DFT results

compound; symmetry; theory; result
C8H5N5; P-1, no. 2; r2SCAN+rVV10; "elastic stiffness C44 7.1 GPa; elastic stiffness C55 6.5 GPa; elastic stiffness C66 12.7 GPa; elastic stiffness C14 1.2 GPa; elastic stiffness C15 -2.4 GPa; elastic stiffness C16 -3.1 GPa"
YNiAg; Cmcm; DFT (r2SCAN); "elastic stiffness C44 30.5 GPa; elastic stiffness C55 46.9 GPa; elastic stiffness C66 32.3 GPa"
SrCl2·2H2O; C2/c, no. 15; r2SCAN+rVV10; "elastic stiffness C44 28.2 GPa; elastic stiffness C55 13.0 GPa; elastic stiffness C66 5.9 GPa; elastic stiffness C15 3.8 GPa; elastic stiffness C25 0.6 GPa; elastic stiffness C35 -1.8 GPa"
FePd5Pt6; Cmmm, no. 65; DFT (r2SCAN); "elastic stiffness C44 93.3 GPa; elastic stiffness C55 95.1 GPa; elastic stiffness C66 113 GPa"
strontium borohydride; Pbcn, no. 60; DFT (r2SCAN); "elastic stiffness C11 29.2 GPa; elastic stiffness C12 19.4 GPa; elastic stiffness C13 16.2 GPa; elastic stiffness C22 35.2 GPa; elastic stiffness C23 18.6 GPa; elastic stiffness C33 43.5 GPa"
NP-LaPtSn; -; DFT (r2SCAN); "elastic stiffness C44 45.7 GPa; elastic stiffness C55 33.4 GPa; elastic stiffness C66 36.8 GPa"
As3La2Rh4Sc; P-4m2, no. 115; DFT (r2SCAN); "elastic stiffness C11 189 GPa; elastic stiffness C12 97.0 GPa; elastic stiffness C13 111 GPa; elastic stiffness C33 182 GPa; elastic stiffness C44 32.8 GPa; elastic stiffness C66 77.0 GPa"
Ca2Cu9La; R-3m, no. 166; DFT (r2SCAN); "elastic stiffness C11 117 GPa; elastic stiffness C12 68.2 GPa; elastic stiffness C13 64.7 GPa; elastic stiffness C33 148 GPa; elastic stiffness C44 33.1 GPa; elastic stiffness C14 4.9 GPa"
InRh6Ti5; P2/m, no. 10; DFT (r2SCAN); "elastic stiffness C11 308 GPa; elastic stiffness C12 135 GPa; elastic stiffness C13 160 GPa; elastic stiffness C22 311 GPa; elastic stiffness C23 128 GPa; elastic stiffness C33 307 GPa"
Ti3SnO8; Immm; DFT (r2SCAN); "elastic stiffness C11 478 GPa; elastic stiffness C12 176 GPa; elastic stiffness C13 150 GPa; elastic stiffness C22 471 GPa; elastic stiffness C23 13.6 GPa; elastic stiffness C33 455 GPa"
Br2ClLa; P21/m, no. 11; r2SCAN+rVV10; "elastic stiffness C11 46.4 GPa; elastic stiffness C12 30.4 GPa; elastic stiffness C13 19.2 GPa; elastic stiffness C22 66.6 GPa; elastic stiffness C23 32.7 GPa; elastic stiffness C33 51.2 GPa"
GePd2; I4/mmm, no. 139; DFT (r2SCAN); "elastic stiffness C11 194 GPa; elastic stiffness C12 156 GPa; elastic stiffness C13 129 GPa; elastic stiffness C33 174 GPa; elastic stiffness C44 46.4 GPa; elastic stiffness C66 78.6 GPa"
BaGaGeIn2; Imm2, no. 44; DFT (r2SCAN); "elastic stiffness C11 58.1 GPa; elastic stiffness C12 46.3 GPa; elastic stiffness C13 37.4 GPa; elastic stiffness C22 65.5 GPa; elastic stiffness C23 23.0 GPa; elastic stiffness C33 77.6 GPa"
CsHPd; Cmcm, no. 63; r2SCAN+rVV10; "elastic stiffness C44 8.0 GPa; elastic stiffness C55 1.3 GPa; elastic stiffness C66 3.7 GPa"
Nb2PRbS10; Pc, no. 7; DFT (r2SCAN); "elastic stiffness C11 17.6 GPa; elastic stiffness C12 6.4 GPa; elastic stiffness C13 15.1 GPa; elastic stiffness C22 16.9 GPa; elastic stiffness C23 9.2 GPa; elastic stiffness C33 77.7 GPa"
As6Ba2Cu7O24; P-1, no. 2; DFT (r2SCAN); "elastic stiffness C44 38.7 GPa; elastic stiffness C55 46.9 GPa; elastic stiffness C66 37.4 GPa; elastic stiffness C14 3.0 GPa; elastic stiffness C15 -8.1 GPa; elastic stiffness C16 -17.4 GPa"